Compound	Space group	Method	Density [g/cm^3]	Energy above the convex hull of competing phases [meV per atom]	E$_{coh}$ [eV per atom]	DOS at E$_{F}$ [per eV per atom]
orthorhombic Ag$_{4}$Y$_{3}$Ge$_{4}$	Immm	r2SCAN+rVV10	7.52	10	4.41	0.21